First-principles data

## an isolated pair of neutral I and Re atoms, lowest electronic state found, spin-unrestricted
scalar-relativistic MP2 results
remark: unlike r2SCAN's
net number of unpaired electrons at 0.6 Å: 2

## freestanding (011)-oriented HfO2 thin film 8 cation layers thick, cut from the ferroelectric orthorhombic Pca2_1 phase, c as the polar axis, uptake of 1 HCl per surface in a 37 Å² cell
r2SCAN+rVV10 results
remark: not checked against measurements; it may have no barrier to the lower form; only metastable
normalised mid-film polar displacement δ/δ_bulk along the bulk displacement direction: 66 %
magnitude of the in-plane cation–anion polar displacement at the film center: 0.199 Å
polar displacement of cations relative to anions at the film center, toward the positive surface: 0.071 Å

## clean Au(111), ordered monolayer of the phosphonic acid C8H19O3P (R-PO(OH)2 → RPO3* + H2, R = octyl), coverage 3.92 molecules nm⁻², 2 per surface cell
rev-vdW-DF2 results
remark: without the herringbone reconstruction
no. of gauche bonds in tails: 0 per cell
average number of bonds to the surface: 3 per molecule
mean O_ads–Au_surf bond length: 2.14 Å

## (0001)-oriented LaF3 surface, reaction La* + 3 F* + CH3SH(g) → La vacancy + LaF2(SCH3)(g) + HF(g) at a top La atom (originally bonded to 9 F), cell area 1.33 nm²
ωB97M-V//r2SCAN+rVV10 results
remark: r2SCAN+rVV10 missed its lab check on which materials etch
overall reaction energy per atom removed: 7.48 eV

## a-In–Ga–Zn–O with cation ratio In:Ga:Zn = 1:1:4, Zn atom (with a share of the trapped electrons; neighbours O at 1.98, 2.01 and 2.09 Å; nearest metal Zn at 2.57 Å; 4.43 Å from the defect) at interstitial H (charge -1; as a hydroxyl; nearest metals Zn at 2.5 Å, Zn at 2.5 Å, Zn at 2.5 Å, Zn at 2.6 Å and Zn at 3.1 Å)
LAK ΔSCF on r2SCAN geometries results
remark: not checked against measurements; a learned potential made the glass; metals trap two of the electrons, and in HSE06 such forms are almost never as stable as charge +1; without the cell's charged background, about 0.2 eV higher per unit of positive charge
Zn 2p core-level shift (CLS) from the mean Zn binding energy in the pristine film: 0.03 eV

## clean Ru(0001), reaction [C2H5O]* + HfCp(NMe2)3 → NMe2* + [C2H5O]Hf(C5H5)(NMe2)2 (HfCp(NMe2)3 = (cyclopentadienyl)tris(dimethylamido)hafnium) at a full inhibitor layer of ethanol (bound by EtOH → C2H5O* + ½ H2; 5.7 per nm²), less one molecule per cell,, 1.57 nm² supercell, gas pressure 10 Pa
transition-state theory on optB88-vdW//r2SCAN+rVV10 results
remark: not checked against measurements; from a constrained structure, not a true saddle; the products lie above the transition state; with estimated vibrations
Arrhenius activation energy of the reaction from the adsorbed state at 250 °C: 0.78 eV
log10 of the first-order rate constant for reaction of the adsorbed species, in s⁻¹, at 250 °C: 0.9
log10(k_rev/s⁻¹) at 250 °C: 6.4
log10 γ (γ = reaction probability per collision) at 250 °C: -11.0

## gaseous Co(O2CH)⁺, cation of: (formato)cobalt
ωB97M-V//ωB97X-D3(BJ) results
ground state multiplicity M: 4

## orthorhombic HfO2(100) on amorphous SiO2, O atom (bonded to 1 Si at 1.64 Å and 2 Hf at 2.16 to 2.17 Å; 0.1 Å into the amorphous SiO2 from the interface) in a stack
HSE06 ΔSCF results
remark: atoms' shifts narrowly missed their lab check; one small model of the interface; includes this model's interface dipole
O 1s photoelectron peak shift in binding energy, zeroed at the mean line within the orthorhombic HfO2 film: 0.48 eV

## amorphous InGaZnO4 (cooled at 270 K/ps), O atom (neighbours Zn at 1.84 Å (which has 3 O), In at 2.09 Å (6 O), In at 2.11 Å (6 O); 3.0 Å from the defect) at an O vacancy (charge 0; the missing O was bonded to 1 In, 1 Ga and 2 Zn; nearest metals Ga at 1.7 Å, In at 1.8 Å, Zn at 2.5 Å, Zn at 2.6 Å and Ga at 3.4 Å)
LAK ΔSCF on r2SCAN geometries results
remark: not checked against measurements; a learned potential made the glass
O 1s core-level shift (CLS) from the mean O binding energy in the pristine film: -0.69 eV

## gas-phase dissociation SeMeBr → SeBr + CH3
B2GP-PLYP-D3(BJ)//ωB97X-D3(BJ) results
remark: not checked against measurements
dissociation energy at 0 K: 2.49 eV

## ScSi (scandium silicide) (Cmcm, #63), (010)-oriented surface, outer planes as cut: Sc/Si/Si/Sc at depths of 0.0/0.6/2.2/2.7 Å, axes: 4.0 × 9.9 × 3.7 Å
RPBE//rev-vdW-DF2 results
remark: not checked against measurements
E_vac − EF: 2.51 eV

## cubic-derived (Fm-3m) ZrO2 (111) film with 4 layers of metal ions and vacuum on both sides, adsorbate-free, no symmetry breaking allowed
r2SCAN on r2SCAN+rVV10 geometries results
remark: not checked against measurements
total energy of the corresponding bulk phase relative to the bulk m-phase (P21/c): 167.6 meV per cation

## gaseous CoFCl2, name: dichlorofluorocobalt
binary-encounter-Bethe (BEB) theory on Hartree-Fock orbitals with an ωB97M-V threshold results
remark: not checked against measurements; Hartree-Fock's electronic state may differ from DFT's
σ_max (total electron-impact ionization): 9.03 Å²
electron energy at which the ionization cross section peaks: 84 eV

## H-covered Si(001)-(2×1) with rebonded SB step edges, apart from the reacting sites, reaction SiH3CH3(g) → SiH3* + CH3* (dissociative adsorption) at two neighbouring rebonded atoms at a step's foot (bare Si and bare Si), surface supercell of 4.73 nm²
r2SCAN+rVV10 results
d(Si–Si) at the TS (bond formed): 3.18 Å
d(C–Si) at the TS (bond formed): 1.99 Å
d(Si–C) at the TS (bond cleaved): 2.20 Å
minimum possible magnitude of the imaginary frequency at the saddle point: 337 1/cm

## antiperovskite La3InN (Pm-3m), r2SCAN structure
r2SCAN+SOC + Boltzmann transport with a constant relaxation time results
remark: the same calculation in r2SCAN missed its lab check on Hall coefficients for a constant mean free path; without dispersion, so weakly bound layers or chains may lie too far apart
ordinary RH (295 K, B → 0): -3.85 ×10⁻¹⁰ m³/C

## a-In–Ga–Zn–O with cation ratio In:Ga:Zn = 5:1:6, In atom (bonded to 5 O at 2.06 to 2.22 Å), quenched sample no. 3, free of defects
r2SCAN results
remark: such values missed their lab check, which had only other elements; a learned potential made the glass
QCC C_Q for In-115: 117 MHz
asymmetry parameter η of the electric field gradient tensor: 0.61

## free-standing brookite TiO2(100) slab with 6 cation layers, H2O adsorbed on both surfaces at 4 per 28 Å² each, indexed to lattice parameters 9.2, 5.4 and 5.1 Å
r2SCAN+rVV10 results
remark: not checked against measurements
⟨M–O⟩ bond length of 2-coordinated surface O atoms: 1.89 Å
Bader partial charge averaged over surface oxygen atoms bridging 2 cations: -1.17 e
⟨M–O⟩ bond length of 3-coordinated surface O atoms: 1.93 Å
Bader partial charge averaged over surface oxygen atoms bridging 3 cations: -1.16 e
average charge from Bader analysis for surface H2O not attached to any cation: 0.00 e
average bond length of surface H2O bonded to 1 metal atom: 2.11 Å

## ZnCl2⁻ formation through loss of neutral PH3 in DEA to gaseous ZnCl2(PH3)
PBE0-D3(BJ)//ωB97X-D3(BJ) results
remark: not checked against measurements
reaction threshold energy from thermochemistry at 0 K: -0.68 eV

## tetragonal P42/nmc HfO2 with In substituting 6.25% of the cation sites and charge-compensating vacancies on 1.56% of the O sites, cell and ions relaxed to zero stress, single Hf30In2O63 SQS cell
r2SCAN+rVV10 results
remark: the tetragonal cell is distorted, and is tetragonal only on average
effective coordination number around In: 6.1
average bond length of In: 2.185 Å
effective coordination number around Hf: 6.7
average bond length of Hf: 2.136 Å
effective coordination number around O: 3.4
average bond length of O: 2.138 Å

## AlN (aluminum nitride), H–N complex (H_i–N_i), charge +1, spin 1/2, about C1 symmetry, nucleus: Al with 4 N at 1.84 to 1.93 Å, 2.73 Å from the atom with the most spin
HSE06 results
remark: the isotropic part lacks core polarization
²⁷Al Fermi contact coupling A_iso: 34.4 MHz
²⁷Al dipolar hyperfine coupling b (A∥ = a_iso + 2b): 5.83 MHz

## single Ba impurity atom in fluorosilicate glass (FSG) (SiOF) with 7% F, charge state 0, averaged over the lowest-energy site in each cell
DD-PBE0 on r2SCAN geometries results
remark: not checked against measurements; the glass is a bond-switching model
solution energy (atomic Ba reference): -2.29 eV

## CHC(CF3)O* fragmentation step giving CF3CO* + CH* on an Ir(211) slab
RPBE//rev-vdW-DF2 results
remark: not checked against measurements
reaction energy relative to isolated adsorbed species, without coadsorbate interactions: -0.51 eV

## Σ3 CSL asymmetric tilt boundary in bcc W (GB planes (77-2) and (1 1 10), rotation axis [1-10])
r2SCAN results
remark: this method missed its lab check
interfacial energy of the grain boundary: 1.971 J m-2
ΔV/A: 0.22 Å

## Nb (Im-3m, #229), interstitial N, ground-state site, N–Nb coordination number 6, nitrogen uptake from NH3 with H2 evolution
RPBE on rescaled r2SCAN geometries results
remark: the same calculation in r2SCAN missed its lab check on heats of solution
solution energy without ZPE correction: -1.28 eV
dissolution energy with r2SCAN zero-point correction: -1.68 eV